DFT results

crystal; system; method; remark; areal density of N(film)–Cr(electrode) contacts [per nm²]; shortest N(film)–Cr(electrode) distance [Å]; average N(film)–Cr(electrode) contact distance [Å]; areal density of Al(film)–Cr(electrode) contacts [per nm²]; shortest Al(film)–Cr(electrode) distance [Å]; average Al(film)–Cr(electrode) contact distance [Å]
a shorted capacitor of wurtzite AlN (0001) between Cr(001) electrodes; 8 cation planes thick, bcc Cr strained to fit the film, abrupt single-domain model, at the interface that the polarization points away from; r²SCAN+rVV10; not checked against measurements; 15.4; 1.95; 2.03; 24.0; 2.54; 2.93